DFT results

| formula | symmetry | system | functional | remark | result |
|---|---|---|---|---|---|
| an extra Ni atom in hydrogenated amorphous silicon carbonitride (SiCN:H) with 21% H | - | charge +3, mean over cells' lowest sites | r2SCAN | the glass is a bond-switching model; the guest binds to a flaw of the glass in some cells; charge or spin leaves the guest in some cells | Ni Bader charge 0.42 e; spin moment of the whole cell (N↑ − N↓) 1 Bohr magnetons |
| clean NiSi(010) (Pnma setting, b the shortest axis) | - | surface Ni atom (bonded to 5 Si, and to Sn of the adsorbate; level with the adsorbate-free surface's top heavy atom) beside intact adsorbed Sn(NMe2)4, adsorbed at an areal density of 0.44/nm² | r²SCAN on r²SCAN+rVV10 geometries | the thin slab distorts; the surface is metastable, as it has a lower form; at best metastable, as a reacted form is lower | Bader atomic charge q(Ni) in the electronic ground state -0.35 e; Bader charge on core-ionised Ni, counting the hole's positive charge 0.00 e |
| hexagonal CMo | P-6m2 | vacancy-assisted Ni migration, substitutional on the C site, paired with V_C | r2SCAN | - | Bader atomic charge of nickel in the transition-state configuration -0.55 e; magnetic moment of Ni at the transition state 0 Bohr magnetons; transition-state relaxation volume 9.6 Å³; minimum Ni-Mo distance at the transition state 2.28 angstrom; minimum Ni-C distance at the transition state 2.84 angstrom |